compound  space group  case  functional  energy relative to the Cm ordering with 29% unlike pairs [meV/atom]
CrTi2HfC2N2  Cm  Cm order with 54% unlike pairs  PET-OMat-S (machine-learned potential)  -8.154